CaZrN₂ in R3̄m, neutral missing N atom, relative to the pure elements, supercell of 28 atoms; PET-OMAD-S (machine-learned potential); E_f: 3.65 eV
Pd₂In₃, (100) surface slab, ~11 Å thick; r²SCAN (remark: doubtful); density of states within about 0.2 eV of the Fermi energy: 0.412 states/eV per atom
Mg₂HfPt₃ in P3̄m1, neutral missing Mg atom (next to 3 Hf, 3 Mg and 8 Pt), relative to the pure elements, supercell of 36 atoms; HSE06 (remark: doubtful: it includes the strain energy of another functional's geometry); E_f: 2.54 eV
CePd₂In in P6₃/mmc, Ag substitutional on In, site fraction 1/8; SOGGA; density of states within about 0.4 eV of the Fermi energy: 2.547 states/eV per atom; electron spin polarization in an energy window around EF: 38.24 %; M_tot per cell: 3.992 Bohr magnetons; highest spin magnetic moment among all atomic sites: 0.449 Bohr magnetons
In₅AlAs₃Sb₃ in Pm, neutral missing As atom (site 1 of 3), supercell size: 24 atoms; r²SCAN; theoretical HOMO-LUMO energy gap ΔEHL: 0.000 eV
Ta₂Mo₅ in R3̄m, (101̄1) slab, 3.8 Å thin film; HSE06; density of states within about 0.2 eV of the Fermi energy: 0.844 states/eV per atom
CaRh₂GaSi in P4/nmm, (100) slab, 6.2 Å thin film; PBEsol; density of states within about 0.2 eV of the Fermi energy: 0.441 states/eV per atom
MnCoNiSe₃, Cl substitutional on Se (next to 2 Mn and 3 Ni) in a sheet, site fraction 1/18; PBEsol (remark: doubtful); work function Φ: 4.81 eV